Calculated properties

Calculations on NdMo6Se8 (R-3) with PBEsol (remark: 4f moments left out) yield a net moment of 0.0 μB/atom. With r2SCAN, we obtain for ZnPt3O6 (#65) a shear modulus of 68 GPa and a Young's modulus of 186 GPa. Calculations on Fe3Ni2 (#139) with r2SCAN yield a shear modulus of 52 GPa and a Young's modulus of 142 GPa. When Fe0.60Ni0.40 (alloy, Fm-3m) is measured, the shear modulus is 72 GPa (paramagnetic-state modulus). With r2SCAN+rVV10, we obtain for the (001) surface of TaW (#65) a surface energy of 3.4 J/m2. With r2SCAN, we obtain for CuNbO3 (#148) an energy of formation of -2.1 eV/atom. With strained cells' levels (r2SCAN, without spin-orbit coupling), we obtain for ordered In0.75Al0.25P (#215) a holes' deformation potential of 1.7 eV. With r2SCAN, we obtain for GdZn2 (#74) a largest atomic moment of 7.25 μB, a magnetisation of 1.50 T, a size of the spin polarisation at Fermi level of 14 % and a lead of parallel spins over the best other order of 11 meV per magnetic atom. With r2SCAN, we obtain for Ca2RuH6 (Fm-3m) a lattice thermal conductivity along a at 300 K by the Boltzmann equation in r2SCAN of 17.33 W/(m K), a lattice thermal conductivity along b at 300 K by the Boltzmann equation in r2SCAN of 17.33 W/(m K), a lattice thermal conductivity along c at 300 K by the Boltzmann equation in r2SCAN of 17.33 W/(m K), a free path beyond which half of the heat is carried at 300 K by the Boltzmann equation in r2SCAN of 45.3 nm, a mean lattice thermal conductivity with one isotope of each element at 300 K by the Boltzmann equation in r2SCAN of 19.21 W/(m K) and a share of the heat-carrying phonons' scattering that is by four-phonon collisions at 300 K by the Boltzmann equation in r2SCAN of 16.6 %. With r2SCAN, we obtain for Fe6Sn23 (#225) a net moment of 0.0 μB/atom. Calculations on ZnAlAsSe (#160) with r2SCAN yield a lattice thermal conductivity in its best direction at 300 K by the Boltzmann equation in r2SCAN of 19.25 W/(m K) and a rise in the lattice thermal conductivity in r2SCAN at 300 K with one isotope of each element of 4.52 %. Calculations on LuZnSn (P63mc) with r2SCAN yield a calculated band gap of 0.0 eV. Calculations on tellurium pentoxide (Te2O5) (#4) with AMSET without the carriers' screening of phonons (r2SCAN's bands fitted to HSE06's, with spin-orbit coupling) yield a share of polar phonons in the pure crystal's scattering of electrons at 900 K of 89 %, a ratio of the best axis's peak power factor with electrons at 900 K by AMSET to the worst axis's at that doping of 93.9, a peak power factor with electrons at 900 K by AMSET along the best axis of 5.7 μW/(cm K²), a conductivity with 10¹⁹ electrons per cm³ at 900 K by AMSET of 3 S/cm and a mobility with 10¹⁹ electrons per cm³ at 900 K by AMSET of 2 cm²/(V s).